Computed values

crystal & symmetry & case & theory & remark & result \\
\hline
Pd5Ge & C2/m & (001) surface, ending in half a plane of Pd over Pd and Pd & r2SCAN & - & work function φ 4.80 eV \\
AlN & - & Znᵢ diffusion, +2 charge state & HSE06 & - & migration energy in the (0 0 1) plane 0.84 eV \\
Al₂GaN₃ & Cc & Fe-on-Ga substitution & r2SCAN with HSE06 band edges & - & emission linewidth at 300 K for hole capture by the -1 charge state 0.52 eV \\
Cu₂S₃Si & Cmc2₁ & H interstitial & HSE06 & - & transition level (+/−) above Ev 0.91 eV; transition level (+/−) below Ec 1.55 eV \\
AlAs₈In₇ & F4̄3m & Ni-on-In substitution, Wyckoff position 4a (0, 0, 0) & r2SCAN+rVV10 with HSE06 band edges & - & acceptor level (0/−) above Ev 0.38 eV; acceptor level (0/−) below Ec 0.31 eV \\
CuF₆Ge & P1̄ & (101̄) face, outermost layer F, subsurface 2 F & r2SCAN & - & surface relaxation Δz of the outer F atoms (relative to the slab center, outward positive) 0.08 angstrom \\
Hf3ZrO8 & P-1 & interstitial Hf, in the growth that favours it most & r2SCAN with HSE06 band edges & - & formation energy for EF in the middle of the band gap 0.85 eV \\
Bi₄In₂S₉ & P3̄c1 & S vacancy, Wyck. 6f, x/a = 0.28, y/b = 0, z/c = 0.25 & HSE06 & further charges may be stable & transition level (2+/0) above Ev 1.07 eV; transition level (2+/0) below Ec 0.18 eV \\
beta-Ga₂O₃ & - & Fe interstitial & r2SCAN with HSE06 band edges & further charges may be stable & transition level (4+/3+) above Ev 0.70 eV; transition level (4+/3+) below Ec 3.48 eV; triple donor level (3+/2+) above Ev 2.04 eV; triple donor level (3+/2+) below Ec 2.14 eV; double donor level (2+/+) above Ev 3.10 eV; double donor level (2+/+) below Ec 1.07 eV \\
Ga₂O₄Zn & Imma & Ga vacancy, Wyckoff 4e, x = 0, y = 0.25, z = 0.63 & r2SCAN with HSE06 band edges & - & triple acceptor level (2−/3−) above Ev 1.95 eV; triple acceptor level (2−/3−) below Ec 1.41 eV \\
Sr2MgMoO6 & I4/m & Li on Sr's site & r2SCAN with HSE06 band edges & further charges may be stable & transition level (+/−) above Ev 0.86 eV; transition level (+/−) below Ec 2.68 eV \\
majindeite (Mg₂Mo₃O₈) & - & Nb-on-Mo substitution & r2SCAN with HSE06 band edges & - & donor level (+/0) above Ev 1.05 eV; donor level (+/0) below Ec 1.94 eV; acceptor level (0/−) above Ev 1.81 eV; acceptor level (0/−) below Ec 1.17 eV \\
Ge & - & single vacancy adjacent to a H interstitial & r2SCAN & - & complex binding energy (energy cost of separating the pair) for (V_Ge-Hᵢ)[0] from V_Ge[−] + Hᵢ[+] 1.68 eV; complex binding energy (energy cost of separating the pair) for (V_Ge-Hᵢ)[−] from V_Ge[2−] + Hᵢ[+] 1.87 eV; complex binding energy (energy cost of separating the pair) for (V_Ge-Hᵢ)[2−] from V_Ge[−] + Hᵢ[−] 1.93 eV; complex binding energy (energy cost of separating the pair) for (V_Ge-Hᵢ)[3−] from V_Ge[2−] + Hᵢ[−] 1.70 eV \\
(La₀.₂₅Lu₀.₇₅)₂O₃ & Ia3̄ & randomly mixed alloy & r2SCAN & - & mixing energy per atom (ΔE_mix) 34.4 meV per atom; solid-solution interaction parameter W 0.458 eV per shared site; volumetric mass density 8.45 g/cm^3; (V − V_Vegard)/V_Vegard -0.1 % \\
AlGd & Pbcm & (010) face, outermost layer Gd, subsurface Al & r2SCAN & - & sphere-integrated magnetic moment of the topmost gadolinium atoms 7.46 Bohr magnetons \\
Ca₄GeSi & R3̄m & (011̄5) face, outermost layer Ca, subsurface Si, from the bulk band edges & r2SCAN & - & ionization potential 3.52 eV \\